First-principles data

At the r2SCAN+rVV10 level, single-layer CuSbP2S6 with the CuInP2S6 structure (uniform polarization reversal at fixed lattice, starting with the dipole pointing up, s is the path length over all atoms) (remark: not checked against measurements) shows an upward off-centering of the mobile cation from the layer center at s = 0.32 Å of 1.13 Å, an upward off-centering of the mobile cation from the layer center at s = 0.69 Å of 0.84 Å, an upward off-centering of the mobile cation from the layer center at s = 1.06 Å of 0.54 Å, an upward off-centering of the mobile cation from the layer center at s = 1.45 Å of 0.34 Å, an upward off-centering of the mobile cation from the layer center at s = 1.71 Å of 0.22 Å and an upward off-centering of the mobile cation from the layer center at s = 2.08 Å of 0.00 Å.